Computed values

| crystal | space group | method | result |
|---|---|---|---|
| TlAgSr₂Br₆ | R3 | r2SCAN+rVV10 shifted to the HSE06 gap | static index of refraction (electronic only) 1.86; electronic dielectric constant 3.48; n at 589 nm 1.91; static electronic birefringence 0.016; birefringence at 589 nm 0.017; Abbe's number 24 |
| Cs3KCo2Br8 | P-3m1 | r2SCAN+U+rVV10 shifted to the HSE06 gap | static index of refraction (electronic only) 1.69; electronic dielectric constant 2.84; n at 589 nm 1.71; static electronic birefringence 0.039; birefringence at 589 nm 0.044; Abbe's number 33 |
| HfTiS₄ | C2/m | r2SCAN+rVV10 shifted to the HSE06 gap | static index of refraction (electronic only) 3.20; electronic dielectric constant 10.2; n at 589 nm 3.99; static electronic birefringence 0.584; birefringence at 589 nm 0.991; optical absorption edge at 1 μm⁻¹ (direct transitions only) 1.25 eV |
| ZnTaNbO₆ | P3̄1c | r2SCAN shifted to the HSE06 gap | static index of refraction (electronic only) 2.20; electronic dielectric constant 4.82; n at 589 nm 2.26; static electronic birefringence 0.188; birefringence at 589 nm 0.202; Abbe's number 26 |